LC-ωPBE predicts that the S_Cl defect in monoclinic CsClF2 in C2/m, no. 12 (1 out of 8) has a theoretical energy gap between occupied and unoccupied states of 8.159 eV, a total magnetic moment per cell of 1 μ_B and a maximum local spin moment of 0.395 μ_B.